We ran r2SCAN+rVV10 with HSE06 band edges on Fm-3m MgS(100) on Fm-3m LiF(100) and found that its ΔE<sub>v</sub> (film relative to the substrate) is 4.99 eV and its ΔE<sub>c</sub> (film relative to the substrate) is -3.02 eV.
When a BAs(111)B [F-43m]/K<sub>3</sub>P(0001) [P6<sub>3</sub>/mmc] heterostructure, lattice match 3 is calculated with r2SCAN+rVV10 with HSE06 band edges, the ΔE<sub>v</sub> (film relative to the substrate) is 0.467 eV and the ΔE<sub>c</sub> (film relative to the substrate) is 1.35 eV.
When a SrBiO<sub>3</sub>(011) [P2<sub>1</sub>/c]/InN(10-10) [P6<sub>3</sub>mc] heterostructure is calculated with r2SCAN+rVV10 with HSE06 band edges, the ΔE<sub>v</sub> (film relative to the substrate) is 0.438 eV and the ΔE<sub>c</sub> (film relative to the substrate) is 0.843 eV.
We ran r2SCAN+rVV10 with HSE06 band edges on a BaTe(100) [Fm-3m]/KAlF<sub>4</sub>(001) [P4/mbm] heterostructure and found that its ΔE<sub>v</sub> (film relative to the substrate) is 4.07 eV and its ΔE<sub>c</sub> (film relative to the substrate) is -3.59 eV.